Calculated properties

At the PBEsol level, the band of the bend of OH bonded to Si (the 2nd highest in wavenumber of 3 such; one mode per cell) at the reacting site after the step O-H* + SiMe2(NMe2)2 → O-SiMe2(NMe2)* + HNMe2 on (101) surface of α-cristobalite SiO2 with 4.9 Q³ silanols/nm² (1.6 nm² cell) (remark: not checked against measurements; the product may have lower forms; rough, from few k-points) shows a total in-plane IR intensity per cell (both components added) of 14 km/mol.
At the PBEsol level, the band of the symmetric Si-H stretch of SiH3 bonded to Ge (mixed with the antisymmetric Si-H stretch of SiH3 bonded to Si; 2 modes per cell) at the reacting site after the step Si2H6(g) → SiH3* + SiH3* (at neighbouring atoms of two dimers in one row (bare Si and bare Ge)) on H/Si(001)-(2×1) (fully covered apart from the reacting sites) (2.4 nm² cell) (remark: not checked against measurements; the product may have lower forms; rough, from few k-points) shows a total in-plane IR intensity per cell (both components added) of 190 km/mol.